We ran PBEsol on monoclinic CsKHf2Te4 in #6 and found that its near-Fermi-level density of states (DOS, window half-width ≈ 0.4 eV) is 0.449 states/eV per atom and its mixing energy relative to KHfTe2 and CsHfTe2 in the R3m structure is 8.983 meV per atom.

We ran r2SCAN on a neutral Ti monovacancy in orthorhombic Ta2WTiC4 in #65 (periodic cell with 32 atoms) and found that its near-Fermi-level density of states (DOS, window half-width ≈ 0.4 eV) is 0.316 states/eV per atom.

We ran TASK on a neutral Ga vacancy in Hf6PdGa2 in P-62m (27-atom cell) and found that its near-Fermi-level density of states (DOS, window half-width ≈ 0.4 eV) is 0.728 states/eV per atom.

When B2 VRu in Pm-3m is calculated with vdW-DF3-opt2, the near-Fermi-level density of states (DOS, window half-width ≈ 0.4 eV) is 1.651 states/eV per atom.

When Bi substituting for S in TaSnSSe3 in P3m1 (1 in 4) is calculated with r2SCAN, the near-Fermi-level density of states (DOS, window half-width ≈ 0.4 eV) is 0.303 states/eV per atom.

We ran LDA on Fe substituting for Ru in NbRu2Al in Fm-3m (1 in 16) and found that its near-Fermi-level density of states (DOS, window half-width ≈ 0.4 eV) is 0.147 states/eV per atom.

When W2TiMoS8 in P3m1 is calculated with optB86b-vdW, the near-Fermi-level density of states (DOS, window half-width ≈ 0.4 eV) is 0.150 states/eV per atom.

We ran HSE06 on a neutral Cu-on-Yb antisite defect in hexagonal YbCu2 in #194 (periodic cell with 36 atoms) (remark: doubtful) and found that its near-Fermi-level density of states (DOS, window half-width ≈ 0.4 eV) is 0.380 states/eV per atom.

When Zn substituting for Ag in monoclinic Ca2Ag2Al3 in #12 (site fraction 1/12) is calculated with r2SCAN, the near-Fermi-level density of states (DOS, window half-width ≈ 0.4 eV) is 0.438 states/eV per atom.

When monoclinic Mg5ZnIn2 in #12 is calculated with r2SCAN+SOC, the near-Fermi-level density of states (DOS, window half-width ≈ 0.4 eV) is 0.357 states/eV per atom.

We ran HSE06 on V substituting for Al in C11b Cr2Al in I4/mmm (1 in 9) and found that its near-Fermi-level density of states (DOS, window half-width ≈ 0.4 eV) is 0.425 states/eV per atom.

When Sn substituting for In (next to 4 Ga and 8 In) in tetragonal In6GaBi in #123 (site fraction 1/24) is calculated with PBEsol, the near-Fermi-level density of states (DOS, window half-width ≈ 0.4 eV) is 0.466 states/eV per atom.

When Ba2TiRuO6 in Cmmm is calculated with vdW-DF-C09, the near-Fermi-level density of states (DOS, window half-width ≈ 0.4 eV) is 0.410 states/eV per atom, the spin polarisation near the Fermi level is -1.83 % and the largest on-site spin moment is 0.268 μ_B.

When hexagonal AgZn5 in #189 is calculated with r2SCAN, the near-Fermi-level density of states (DOS, window half-width ≈ 0.4 eV) is 0.177 states/eV per atom.

We ran PBEsol on a neutral Si vacancy (site 3 of 5) in Pt7PdGe3Si5 in Pm (32-atom cell) and found that its near-Fermi-level density of states (DOS, window half-width ≈ 0.4 eV) is 0.240 states/eV per atom.

We ran TM on monoclinic Hf2ZrNi2Si3 in #12 and found that its near-Fermi-level density of states (DOS, window half-width ≈ 0.4 eV) is 0.527 states/eV per atom.

When neutral B in an interstitial position in monoclinic Ag6Zn6Sn in #12 (periodic cell with 26 atoms) is calculated with HSE06, the near-Fermi-level density of states (DOS, window half-width ≈ 0.4 eV) is 0.212 states/eV per atom.

We ran PBEsol on tetragonal ScHf2Si2 in #127 and found that its near-Fermi-level density of states (DOS, window half-width ≈ 0.4 eV) is 0.796 states/eV per atom.

When Bi substituting for Se in Pd2SeS3 in P21 (1 in 4) is calculated with r2SCAN, the near-Fermi-level density of states (DOS, window half-width ≈ 0.4 eV) is 0.242 states/eV per atom.

When monoclinic Ca2IrAuIn4 in #6 is calculated with r2SCAN, the near-Fermi-level density of states (DOS, window half-width ≈ 0.4 eV) is 0.420 states/eV per atom.

When Ru substituting for Co (next to 10 Co and 2 Pd) in Co8Pd in I4/mmm (1 in 24) is calculated with LDA, the near-Fermi-level density of states (DOS, window half-width ≈ 0.4 eV) is 1.352 states/eV per atom, the spin polarisation near the Fermi level is -34.57 % and the largest on-site spin moment is 1.638 μ_B.

We ran HSE06 on a Fe substitutional in body-centered cubic niobium (site fraction 1/32) and found that its near-Fermi-level density of states (DOS, window half-width ≈ 0.4 eV) is 1.104 states/eV per atom.

When Heusler Ni2CuSb is calculated with HSE12s, the near-Fermi-level density of states (DOS, window half-width ≈ 0.4 eV) is 0.316 states/eV per atom.

We ran N12 on a neutral native S interstitial in tetragonal HfGaS in #129 (periodic cell with 48 atoms) and found that its near-Fermi-level density of states (DOS, window half-width ≈ 0.4 eV) is 0.274 states/eV per atom.